{"compound": "α-aluminum oxide", "system": "complex formed by Zn on the Al site and an interstitial Cu atom, charge 0, atom: Al with 6 O at 1.78 to 2.17 Å and 1 Cu at 2.17 Å, 2.2 Å from the defect", "method": "r2SCAN ΔSCF", "remark": "such values missed their lab check, which had only other elements", "Al 2p core-level shift relative to the perfect crystal [eV]": -0.32, "initial-state Al 2p binding-energy shift with respect to the pristine crystal [eV]": -0.08, "final-state term of the Al 2p CLS (referenced to the defect-free bulk) [eV]": -0.24}